* a perfect crystal of hcp Ru, pulled normal to (10-15) at 0 K with the lateral lattice held and no shear, in its smallest cell, which allows no slip: r2SCAN meta-GGA average transverse stress at the maximum normal stress, tensile positive 16.4 GPa